monoclinic ZrO₂, Ag substituting for Zr, charge -2, spin 1/2, about C1 symmetry, nucleus: O with 2 Zr at 1.99 to 2.08 Å and 1 Ag at 2.07 Å, 2.07 Å from the atom with the most spin
functional: HSE06
isotropic ¹⁷O hyperfine constant A_iso: -61.0 MHz
¹⁷O anisotropic HFCC A_aniso (A∥ = A_iso + 2A_aniso): -21.3 MHz
CQ(¹⁷O): -2.94 MHz
ηQ: 0.19
site spin magnetisation (Voronoi-cell integration): 0.128 electrons
atomic s spin population ρs (PAW sphere): 0.008 electrons

HfZrO4 [Pc], Si on Hf's site next to W on Hf's site, polar orthorhombic phase, Hf and Zr in alternate (001) planes, charge -1, spin 3/2, about C1 symmetry, nucleus: O with 1 Zr at 2.09 Å, 1 W at 2.13 Å and 1 Hf at 2.14 Å, 2.13 Å from the atom with the most spin
functional: r2SCAN on HSE06 geometries
remark: in a test radical the isotropic part was over 25% off the all-electron value
isotropic ¹⁷O hyperfine constant A_iso: -2.12 MHz
¹⁷O anisotropic HFCC A_aniso (A∥ = A_iso + 2A_aniso): 1.51 MHz

beta-Ga2O3 [C2/m], Ca on Ga's site next to Cl on O's site, charge +1, spin 1/2, on the O site with 3 Ga at a mean 1.91 Å and the Ga site with 6 O at a mean 2.00 Å, about C1 symmetry, nucleus: O with 2 Ga at 1.91 to 2.07 Å and 1 Ca at 2.36 Å, with the most spin
functional: DD-PBE0 on HSE06 geometries
isotropic ¹⁷O hyperfine constant A_iso: -53.5 MHz
¹⁷O anisotropic HFCC A_aniso (A∥ = A_iso + 2A_aniso): -130 MHz
CQ(¹⁷O): -14.5 MHz
site spin magnetisation (Voronoi-cell integration): 0.884 electrons

α-quartz SiO2 [P3221], Zr on Si's site next to Zr on Si's site, charge -1, spin 1/2, about C1 symmetry, nucleus: O with 1 Si at 1.59 Å and 1 Zr at 1.97 Å, 4.64 Å from the atom with the most spin
functional: PBEsol on HSE06 geometries
remark: a lower, rearranged state exists
isotropic ¹⁷O hyperfine constant A_iso: -16.2 MHz
¹⁷O anisotropic HFCC A_aniso (A∥ = A_iso + 2A_aniso): -3.33 MHz
CQ(¹⁷O): -2.59 MHz
site spin magnetisation (Voronoi-cell integration): 0.023 electrons

antiferrodistortive TiSrO₃, Mn substituting for Ti, charge -1, spin 2, about C1 symmetry, nucleus: O with 1 Ti at 1.93 Å, 1 Mn at 1.95 Å and 4 Sr at 2.62 to 2.87 Å, 1.95 Å from the atom with the most spin
functional: PBEsol on HSE06 geometries
remark: some of the distortion may be the host's own
isotropic ¹⁷O hyperfine constant A_iso: -3.26 MHz
¹⁷O anisotropic HFCC A_aniso (A∥ = A_iso + 2A_aniso): 1.03 MHz
CQ(¹⁷O): -2.59 MHz
site spin magnetisation (Voronoi-cell integration): 0.046 electrons

ZrSiO4 [I41/amd], vacancy of O next to a vacancy of Si, charge -3, spin 1/2, about Cs symmetry, nucleus: O with 1 Si at 1.63 Å and 2 Zr at 2.16 to 2.23 Å, 2.23 Å from the atom with the most spin
functional: DD-PBE0 on HSE06 geometries
isotropic ¹⁷O hyperfine constant A_iso: -5.37 MHz
¹⁷O anisotropic HFCC A_aniso (A∥ = A_iso + 2A_aniso): -0.34 MHz
CQ(¹⁷O): -2.94 MHz
site spin magnetisation (Voronoi-cell integration): 0.007 electrons

α-Al₂O₃, Au interstitial, charge 0, spin 1/2, about C1 symmetry, nucleus: O with 3 Al at 1.80 to 1.90 Å and 1 Au at 2.19 Å, 2.19 Å from the atom with the most spin
functional: r2SCAN on HSE06 geometries
remark: this charge is never the stable one; in a test radical the isotropic part was over 25% off the all-electron value
isotropic ¹⁷O hyperfine constant A_iso: -134 MHz
¹⁷O anisotropic HFCC A_aniso (A∥ = A_iso + 2A_aniso): -21.6 MHz

hexagonal La₂O₃ [P3̄m1], Hf–H complex (Hf_La–Hᵢ), charge -1, spin 1/2, about Cs symmetry, nucleus: O with 4 La at 2.32 to 2.41 Å, 2.41 Å from the atom with the most spin, mean of 2 alike
functional: HSE06
remark: a lower, rearranged state exists; the cell is far too small for this state
isotropic ¹⁷O hyperfine constant A_iso: -2.72 MHz
¹⁷O anisotropic HFCC A_aniso (A∥ = A_iso + 2A_aniso): -4.27 MHz
CQ(¹⁷O): 0.98 MHz
ηQ: 0.72
site spin magnetisation (Voronoi-cell integration): 0.080 electrons
net p-electron spin within the atom's projector augmented-wave sphere: 0.017 electrons